Crystal  Symmetry  Method  Remark  net magnetization [μ_B/atom]
VAg3  I4/mmm  HSE06  not the ground state  0.91
InV4Cu3O12  Im-3  mTASK  -  0.10